Computed values

protactinium diantimonide (P4/nmm, tetragonal)
functional: MACE-MPA-0 (machine-learned potential)
lowest optical phonon frequency at Γ (imaginary shown as negative): 54.36 cm⁻¹

N1 Ti1 Zr1 (Cmmm, orthorhombic)
functional: SevenNet-l3i5 (machine-learned potential)
lowest optical phonon frequency at Γ (imaginary shown as negative): 53.58 cm⁻¹

Nb1 O4 W1 (Cmmm, orthorhombic)
functional: PET-MAD-S 1.6 (machine-learned potential)
lowest optical phonon frequency at Γ (imaginary shown as negative): 109.0 cm⁻¹

S1 Sb2 Se1 Te1 (R3m, rhombohedral)
functional: PBE+D3(BJ)
lowest optical phonon frequency at Γ (imaginary shown as negative): 57.56 cm⁻¹

CoNi2Cu2 (I4/mmm)
functional: EAM (force field)
lowest optical phonon frequency at Γ (imaginary shown as negative): 117.3 cm⁻¹

ordered Ta$_{0.5}$Nb$_{0.5}$C (P4/mmm, tetragonal)
functional: PET-OMAD-S (machine-learned potential)
lowest optical phonon frequency at Γ (imaginary shown as negative): 132.1 cm⁻¹

ordered CsO$_3$Br$_{0.5}$Cl$_{0.5}$ (Cm, monoclinic)
functional: MACE-MPA-0 (machine-learned potential)
lowest optical phonon frequency at Γ (imaginary shown as negative): 32.17 cm⁻¹

K4 Pd1 Pt1 (R$\bar{3}$m, rhombohedral)
functional: DFT (PBEsol)
lowest optical phonon frequency at Γ (imaginary shown as negative): 37.55 cm⁻¹

ordered RuGe$_{0.5}$Si$_{0.5}$ (P2$_1$, monoclinic)
functional: PET-MAD-S 1.6+D3(BJ) (machine-learned potential)
lowest optical phonon frequency at Γ (imaginary shown as negative): 117.3 cm⁻¹

As1 Co2 Ga1 (P2$_1$, monoclinic)
functional: SevenNet-l3i5 (machine-learned potential)
lowest optical phonon frequency at Γ (imaginary shown as negative): 104.1 cm⁻¹

Al1 Co2 Pb2 (P$\bar{3}$m1, trigonal)
functional: EAM (force field)
lowest optical phonon frequency at Γ (imaginary shown as negative): 53.79 cm⁻¹

ordered Ga$_{0.5}$Al$_{0.5}$BN$_2$ (P3m1, trigonal)
functional: DFT (PBE)
lowest optical phonon frequency at Γ (imaginary shown as negative): 134.7 cm⁻¹
one-third of the trace of the high-frequency dielectric tensor: 5.189
static refractive index n(0) averaged over directions: 2.278
extraordinary minus ordinary refractive index: 0.033

B1 Ge2 V1 (P3m1, trigonal)
functional: PET-MAD-S 1.6 (machine-learned potential)
lowest optical phonon frequency at Γ (imaginary shown as negative): 145.4 cm⁻¹

Ge1 Nb2 S1 (Imm2, orthorhombic)
functional: PET-OMat-S (machine-learned potential)
lowest optical phonon frequency at Γ (imaginary shown as negative): 136.2 cm⁻¹

ordered BiSbSe$_{1.5}$Te$_{1.5}$ (Cm, monoclinic)
functional: PET-OMAD-S+D3(BJ) (machine-learned potential)
lowest optical phonon frequency at Γ (imaginary shown as negative): 40.27 cm⁻¹

Hg2Zn3S5 (R3m)
functional: PET-OMat-S (machine-learned potential)
lowest optical phonon frequency at Γ (imaginary shown as negative): 21.84 cm⁻¹

ordered AlAs$_{0.75}$Sb$_{0.25}$ (R3m, rhombohedral)
functional: PET-MAD-S 1.6+D3(BJ) (machine-learned potential)
lowest optical phonon frequency at Γ (imaginary shown as negative): 49.07 cm⁻¹

Ni2 Pd1 (P$\bar{3}$m1, trigonal)
functional: SevenNet-l3i5 (machine-learned potential)
lowest optical phonon frequency at Γ (imaginary shown as negative): 83.70 cm⁻¹

Al4 Au1 Cu1 (I422, tetragonal)
functional: PET-OMat-S (machine-learned potential)
lowest optical phonon frequency at Γ (imaginary shown as negative): 69.50 cm⁻¹

Nb3CN2 (P-6m2)
functional: MACE-MPA-0 (machine-learned potential)
lowest optical phonon frequency at Γ (imaginary shown as negative): 123.1 cm⁻¹

Mo1 N2 Ta1 (P3m1, trigonal)
functional: PET-OMAD-S (machine-learned potential)
lowest optical phonon frequency at Γ (imaginary shown as negative): 98.21 cm⁻¹

ordered Ga$_{0.2}$Al$_{0.8}$P (Imm2, orthorhombic)
functional: PET-OMAD-S+D3(BJ) (machine-learned potential)
lowest optical phonon frequency at Γ (imaginary shown as negative): 84.90 cm⁻¹

In1 O4 Sc1 Zn1 (R3m, rhombohedral)
functional: SevenNet-l3i5+D3(BJ) (machine-learned potential)
lowest optical phonon frequency at Γ (imaginary shown as negative): 77.51 cm⁻¹

ordered Sn$_{0.5}$Ge$_{0.5}$Sb$_2$Te$_4$ (Cm, monoclinic)
functional: PET-OMat-S+D3(BJ) (machine-learned potential)
lowest optical phonon frequency at Γ (imaginary shown as negative): 35.57 cm⁻¹

ordered Ga$_{0.5}$Al$_{0.5}$As$_{0.75}$Sb$_{0.25}$ (R3m, rhombohedral)
functional: DFT (PBEsol)
lowest optical phonon frequency at Γ (imaginary shown as negative): 41.78 cm⁻¹

Ag1 Al3 Cu1 (P3m1, trigonal)
functional: PET-MAD-S 1.6 (machine-learned potential)
lowest optical phonon frequency at Γ (imaginary shown as negative): 99.07 cm⁻¹

Al1 Ga1 N1 P1 (P3m1, trigonal)
functional: DFT (PBEsol)
lowest optical phonon frequency at Γ (imaginary shown as negative): 115.2 cm⁻¹

Sc2InAlN4 (C2/m)
functional: PET-OMAD-S (machine-learned potential)
lowest optical phonon frequency at Γ (imaginary shown as negative): 158.5 cm⁻¹

ordered PbS$_{0.5}$Se$_{0.5}$ (C2/m, monoclinic)
functional: PET-OMAD-S (machine-learned potential)
lowest optical phonon frequency at Γ (imaginary shown as negative): 36.13 cm⁻¹

Ca2Ge2Se3Te3 (Cm)
functional: PET-OMAD-S (machine-learned potential)
lowest optical phonon frequency at Γ (imaginary shown as negative): -44.80 cm⁻¹

VWCo2Si2 (Pmc21)
functional: DFT (PBEsol)
lowest optical phonon frequency at Γ (imaginary shown as negative): 121.1 cm⁻¹

Sr4PdPb (Pmn21)
functional: PET-OMAD-S (machine-learned potential)
lowest optical phonon frequency at Γ (imaginary shown as negative): 39.14 cm⁻¹